{"compound": "Be2SiC2", "space_group": "P42/nmc, tetragonal", "system": "(102) facet", "method": "r2SCAN+rVV10", "surface formation energy [J/m2]": 1.86}
{"compound": "AsPSe3", "space_group": "P21/c", "method": "r2SCAN+D4", "interlayer sliding barrier [meV/Å²]": 3.88, "interlayer sliding barrier (at the harder gap if there are two) [meV/Å²]": 3.88}
{"compound": "Ti2Os4SnSi", "space_group": "P4/mmm", "system": "(113) surface", "method": "r2SCAN meta-GGA", "vacuum work function [eV]": 4.42}
{"compound": "Sc4Sb3Te", "space_group": "Cmmm, orthorhombic", "method": "r2SCAN+rVV10", "formation enthalpy [eV atom⁻¹]": -1.21}